Computed values

Calculations on an added N atom (bonded to 2 Ga at 1.87 to 1.88 Å, 1 Zn at 2.02 Å and 1 In at 2.17 Å; 6.3 Å into the amorphous InGa3Zn2O8 from the interface) at N on O's site with added H (charge 0; 4.9 Å into the amorphous InGa3Zn2O8 from the interface) in a stack of bilayer of a-HfO2 on top of a-InGa3Zn2O8 with r2SCAN ΔSCF on HSE06 geometries (remark: atoms' shifts narrowly missed their lab check; one small model of the interface; includes a wider rearrangement of the stack) yield a core-level N 1s binding energy (from the valence band maximum of amorphous InGa3Zn2O8, calibrated to one measured line) of 395.24 eV.

Calculations on Mn-substituted SiGe (F-43m, Ge-site dopant fraction 6.25%, dopant concentration 1.5×10²¹ cm⁻³) (atomically ordered alloy, neutral dopants on a regular lattice, r2SCAN cell of the dopant-free crystal, SOC off) with TASK on r2SCAN geometries (remark: not checked against measurements; its carriers are neither clearly free nor bound; the valence band edge is ill-defined) yield a computed mean energy of the majority-spin impurity band in the gap (above the valence band edge) of 0.20 eV, a computed bottom of the majority-spin impurity band in the gap (above the valence band edge) of -0.20 eV, a computed top of the majority-spin impurity band in the gap (above the valence band edge) of 0.80 eV, a filling of the majority-spin impurity band in the gap of 12 %, a share on Mn of the majority-spin impurity band in the gap of 24 % and a share on Mn's neighbors of the majority-spin impurity band in the gap of 26 %.

Calculations on an In atom (bonded to 6 O; 3.84 Å from the defect) at interstitial H (charge -1; as H on metal; nearest metals Zn at 1.6 Å, In at 1.9 Å, Zn at 2.2 Å, In at 3.2 Å and In at 3.2 Å) in amorphous indium zinc oxide with an atomic In:Zn ratio of 1:1 with HSE06 on r2SCAN geometries (remark: such values missed their lab check, which had only other elements; a learned potential made the glass; usually not the lowest form at this charge) yield a quadrupole coupling C_Q of ¹¹⁵In of 84 MHz.

With HSE, we obtain for a Si-site vacancy in zircon (ZrSiO4) (charge 0, spin 1, about C1 symmetry, nucleus: O with 1 Si at 1.63 Å and 2 Zr at 2.16 to 2.24 Å, 3.32 Å from the atom with the most spin) (remark: a lower, rearranged state exists; the state is in doubt) an isotropic ¹⁷O hyperfine coupling a of -1.52 MHz, an axial ¹⁷O hyperfine coupling b (A∥ = a + 2b) of -1.34 MHz, a quadrupole coupling eQVzz/h of ¹⁷O of -2.58 MHz, a field-gradient asymmetry η of 0.80, a net spin on the atom (in its Voronoi cell) of 0.012 electrons and a net p spin on the atom (in its PAW sphere) of 0.011 electrons.